Computed values

With r2SCAN+rVV10, we obtain for KFePb2O6 in R3 (remark: not the ground state) a volume of 14.3 Å3/atom.
With r²SCAN, we obtain for In2Ga2AsP3 in No. 25 a volume of 23.5 Å3/atom.
Calculations on Cs2LiTlCl6 in Fm-3m with r²SCAN yield a volume of 28.3 Å3/atom.
Calculations on CsKPb2O3 in No. 5 with GGA-PBEsol yield a volume of 24.1 Å3/atom.
With PET-OMAD-S (machine-learned potential), we obtain for YGaH6 in No. 166 (-1% biaxial strain in the (0001) plane) a volume of 7.8 Å3/atom.
Calculations on ZrHfNbN3 in No. 156 with PET-OMat-S (machine-learned potential) yield a volume of 11.6 Å3/atom.
With GGA-PBEsol, we obtain for BaAgSn in No. 129 a volume of 30.2 Å3/atom.
Calculations on Co3NiRu4 in No. 229 with mBEEF (remark: doubtful) yield a volume of 12.3 Å3/atom.